* Sr4O5 (111) surface [P4/mmm]: r2SCAN meta-GGA surface energy 0.64 J/m²